Calculated properties

With r2SCAN+rVV10, we obtain for a Zr-on-Sb substitution in alpha-diantimony tritelluride a r$_{min}$(Zr–Te), charge state q = +1 of 2.94 Å and a displacement of Zr from the lattice site in charge state +1 of 0.17 Å.
Calculations on a Zr-on-Mo substitution in 2H-molybdenum(IV) telluride (P6$_3$/mmc, #194) with DD-RSH-CAM yield a r$_{min}$(Zr–Te), charge state q = 0 of 2.81 Å, a displacement of Zr from the lattice site in charge state 0 of 0.03 Å, a r$_{min}$(Zr–Te), charge state q = -1 of 2.82 Å and a displacement of Zr from the lattice site in charge state -1 of 0.05 Å.